Computed values

* Mn5Si3-type Y<sub>5</sub>Si<sub>3</sub>(0001)/tetragonal TiAlN<sub>2</sub>(001) [rock salt (100)] interface, fit 4: r2SCAN+rVV10 work of separation 1.75 J m-2, minimum distance across the interface d<sub>min</sub> 2.13 Å, interfacial contact potential 2.13 eV
* NiAl(110)/Ti-terminated 312 MAX-type Ti<sub>3</sub>AlC<sub>2</sub>(0001) interface: r2SCAN+rVV10 work of separation 4.10 J m-2, W<sub>ad</sub> (capped at 2γ_metal) 4.00 J m-2, wetting angle θ 0 deg, interlayer distance at the interface 2.31 Å
* P63/mmc V2AlC(0001) on Fd-3m MgAl2O4(111): r2SCAN+rVV10 (remark: this method failed a lab check: work of separation) work of separation 2.86 J m-2
* Fm-3m Ir(110) on P-6m2 TaN(10-10): r2SCAN+rVV10 work of separation 3.10 J m-2, minimum distance across the interface d<sub>min</sub> 2.03 Å, interfacial contact potential -0.230 eV